fluorite CaF2, Mo interstitial (Mo_i) by HSE06 (remark: this charge state isn't settled) -> nearest-neighbour distance d_NN of Mo (neighbour: F), charge +5 1.96 Å, nearest-neighbour distance d_NN of Mo (neighbour: F), charge +4 2.04 Å, nearest-neighbour distance d_NN of Mo (neighbour: F), charge +3 2.12 Å, nearest-neighbour distance d_NN of Mo (neighbour: F), charge +2 2.20 Å, nearest-neighbour distance d_NN of Mo (neighbour: F), charge +1 2.23 Å, nearest-neighbour distance d_NN of Mo (neighbour: F), charge 0 2.28 Å